crystal & space group & case & functional & remark & result \\
\hline
trigonal Ga₂In₄Se₅S & P3m1 & neutral missing In atom (V_In) (site 2 of 4), pure-element reservoirs, 36-atom supercell & rVV10 & - & formation energy 2.13 eV \\
Hf3Te2 & I4/mmm & - & r2SCAN+rVV10 & - & volume 24.8 Å³ per atom \\
trigonal ZrHf₂S₃Se₃ & P31m & 2D form, 3L & HSE06+D3 & - & mean distance to the nearest neighbour 2.578 Å; height between the outermost atoms 15.29 Å; mean spacing of the layers 6.148 Å \\
Sr2PtNi3Ge4 & P-4m2 & neutral Sr interstitial, 30-atom cell, from the pure elements & r2SCAN+SOC & doubtful: it includes the strain energy of another functional's geometry & formation energy 3.70 eV \\
tetragonal Cs₂TeCl₄Br₂ & I4/mmm & (100)-oriented surface, thickness t = 11.3 Å & PET-OMAD-S (machine-learned potential) & - & surface energy 0.07 J/m² \\
hexagonal Sn₂Ga₃FeSc₃ & P6̄2m & (101̄0)-oriented surface, thickness t = 18.0 Å & DFT-LDA & - & work function 3.69 eV \\
monoclinic Pt₇CaSr₂Si₂ & C2/m & neutral missing Pt atom (V_Pt) (site 2 of 3), pure-element reservoirs, 36-atom supercell & PET-OMat-S (machine-learned potential) & - & formation energy 2.06 eV \\
L21 AlFeCo₂ & - & vanadium-for-Al substitution, with 25% vanadium & r2SCAN meta-GGA & - & density of states within about 0.4 eV of the Fermi level 0.335 states/eV per atom; spin polarisation near the Fermi level 49.26 %; net spin moment of the cell 21.8 μB; largest spin moment on one atom 3.004 μB \\
MgIn6Sn2 & P-3m1 & (0001) surface, 9.9 Å film & DFT-LDA & doubtful & density of states within about 0.2 eV of the Fermi level 0.607 states/eV per atom \\
orthorhombic Fe₃Cr₅ & Cmmm & (010)-oriented surface, thickness t = 7.9 Å & DFT (PBEsol) & doubtful: the cells may be in different spin or electronic states, so their differences needn't come from the stated change & density of states within about 0.2 eV of the Fermi level 1.026 states/eV per atom; spin polarisation near the Fermi level 7.12 %; largest spin moment on one atom 2.594 μB \\
trigonal Ti₃HfAs₂P₂ & P3m1 & - & DFT (PBEsol) & without LO-TO splitting & highest zone-center phonon 415 cm⁻¹ \\
YAlGe & I4/mmm & neutral Y vacancy, 30-atom cell & HSE06 hybrid DFT & - & density of states within about 0.4 eV of the Fermi level 0.321 states/eV per atom \\